{"formula": "wurtzite AlN", "sg": "P63mc", "case": "Co on Al's site, charge +2", "xc": "GGA-PBEsol", "remark": "from a small supercell, whose images affect the defect strongly", "distance from Co to N (the 4 nearest N) [Å]": 1.80, "stretching force constant between Co and N (the 4 nearest N) [eV/Å²]": 11.0}